Computed values

1. CaZnGe (space group P6₃/mmc): GGA-PBEsol room-temperature resistivity 65.2 μΩ·cm
2. ScIrBi (space group F4̄3m): GGA-PBEsol room-temperature resistivity 28.9 μΩ·cm
3. LiCu₂Si (space group Fm3̄m): r²SCAN room-temperature resistivity 5.4 μΩ·cm
4. ScTaTcIr (space group F-43m): r²SCAN room-temperature resistivity 8.4 μΩ·cm
5. ReO₃ (space group Cmcm): r²SCAN room-temperature resistivity 23.6 μΩ·cm [experiment: ReO3 (Pm-3m): resistivity = 10 μΩ cm (300 K)]
6. LaRhH₃ (space group Pm3̄m): r²SCAN room-temperature resistivity 18.1 μΩ·cm
7. L12 NbZn₃ (space group Pm3̄m): r²SCAN room-temperature resistivity 11.7 μΩ·cm
8. TiNb2B2 (space group P4/mbm): GGA-PBEsol room-temperature resistivity 19.6 μΩ·cm
9. Sr4AlGe3 (space group Pmm2): r²SCAN room-temperature resistivity 50.9 μΩ·cm
10. BaPdBi (space group P6̄m2): r²SCAN room-temperature resistivity 44.7 μΩ·cm
11. LaSiH (space group Cmcm): r²SCAN room-temperature resistivity 34.4 μΩ·cm
12. Lu3Si3B2H (space group P-62m): r²SCAN room-temperature resistivity 36.5 μΩ·cm
13. LuThP₂ (space group P4/mmm): r²SCAN room-temperature resistivity 14.0 μΩ·cm
14. ordered Mg₀.₅Hg₀.₂₅Cd₀.₂₅ (space group Pmm2): GGA-PBEsol room-temperature resistivity 7.0 μΩ·cm
15. Ta3Sb (space group Pm-3n): r²SCAN room-temperature resistivity 63.5 μΩ·cm
16. TiCuSn (space group P63mc): GGA-PBEsol room-temperature resistivity 45.4 μΩ·cm
17. HfMoP (space group P6̄2m): r²SCAN room-temperature resistivity 43.7 μΩ·cm
18. Ba₂BiSb₂ (space group Immm): GGA-PBEsol room-temperature resistivity 125.9 μΩ·cm
19. Y₂CuSi₃ (space group P6̄m2): GGA-PBEsol room-temperature resistivity 21.6 μΩ·cm
20. LaThP₂ (space group P4/mmm): r²SCAN room-temperature resistivity 16.3 μΩ·cm
21. Mg3Rh3Pb (space group R-3m): r²SCAN room-temperature resistivity 8.8 μΩ·cm
22. B2 RhAl (space group Pm3̄m): GGA-PBEsol room-temperature resistivity 4.4 μΩ·cm
23. NiAs-type CoSb (space group P63/mmc): r²SCAN room-temperature resistivity 10.1 μΩ·cm
24. ZrAs (space group P6₃/mmc): r²SCAN room-temperature resistivity 46.4 μΩ·cm
25. MgIn₃ (space group Pm3̄m): r²SCAN room-temperature resistivity 8.6 μΩ·cm
26. LiTi₃Al₄ (space group P4/mmm): r²SCAN room-temperature resistivity 21.6 μΩ·cm
27. Ca₃MgN (space group P6₃/mmc): GGA-PBEsol room-temperature resistivity 36.6 μΩ·cm
28. Y₃GaBr₃ (space group Pm3̄m): GGA-PBEsol room-temperature resistivity 29.9 μΩ·cm
29. AlB₂ (space group P6/mmm): GGA-PBEsol room-temperature resistivity 3.6 μΩ·cm
30. CaCuZnSi2 (space group I-4m2): GGA-PBEsol room-temperature resistivity 10.8 μΩ·cm
31. La₃Mg₂Be₂Si₄ (space group Pmmm): r²SCAN room-temperature resistivity 52.1 μΩ·cm
32. NiPdZn₂ (space group I4/mmm): GGA-PBEsol room-temperature resistivity 3.7 μΩ·cm